C2 Mg1 P1 Ti4 (space group P-6m2)
functional: BLYP
volume per atom: 15 Å³ per atom

Au1 Ca1 Ge1 Zn2 (space group I4mm)
functional: DFT-PBEsol
volume per atom: 19 Å³ per atom

MgZnO2 (space group P4/mmm), 1 + 1 superlattice
functional: optB88-vdW
volume per atom: 10 Å³ per atom

HgCd3STe3 (space group R3m)
functional: DFT-PBEsol
volume per atom: 32 Å³ per atom

Ni1 Ta1 (space group P4/nmm), -0.75% biaxial strain in the (001) plane
functional: EAM (force field)
volume per atom: 14 Å³ per atom

Cd3 Mg1 Se6 Zn2 (space group P3m1)
functional: DFT (r2SCAN)
volume per atom: 26 Å³ per atom

Ba4 S2 Se1 Te1 (space group Pmmm), +1.5% uniaxial strain along [001]
functional: N12
volume per atom: 36 Å³ per atom

Hf2 Si1 (space group I4/mcm)
functional: DFT-PBEsol
volume per atom: 18 Å³ per atom

Lu1 Pd2 Si2 (space group I4/mmm)
functional: DFT (r2SCAN)
volume per atom: 17 Å³ per atom

NbV3Ni8 (space group Immm)
functional: CHGNet 0.3.0 (machine-learned potential)
volume per atom: 12 Å³ per atom

Ru3 W4 (space group R3m)
functional: MACE-MPA-0 (machine-learned potential)
volume per atom: 15 Å³ per atom

Ge1 Hg1 Sr2 (space group I4/mmm)
functional: DFT (r2SCAN)
volume per atom: 30 Å³ per atom

Pt1 S2 Sn1 Te2 (space group P3m1)
functional: r2SCAN+D3(BJ)
volume per atom: 25 Å³ per atom

H6 Li1 Na2 Rh1 (space group P-3m1)
functional: AM05
volume per atom: 12 Å³ per atom

Pd1 Pt1 Sn4 (space group P4/mmm)
functional: DFT-PBEsol
volume per atom: 22 Å³ per atom

Au1 Ti1 Zn1 (space group P63/mmc)
functional: TM
volume per atom: 16 Å³ per atom